DFT results

1. a-InGaZnO4 (cooling rate 3 K/ps), In atom (with a share of the trapped electrons; neighbours O at 2.13, 2.21, 2.24, 2.27 and 2.47 Å; nearest metal In at 2.84 Å; 5.51 Å from the defect) at an O vacancy holding one H (charge -1; as H on metal; the missing O was bonded to 1 In, 1 Ga and 2 Zn; nearest metals Zn at 1.6 Å, Zn at 1.9 Å, Ga at 2.2 Å, In at 2.6 Å and Ga at 3.0 Å): r2SCAN meta-GGA (remark: a learned potential made the glass; metals trap two of the electrons, and in HSE06 such forms are almost never as stable as charge +1) excess s-electron population in the atomic sphere over that of the same atom in the absence of the defect 0.06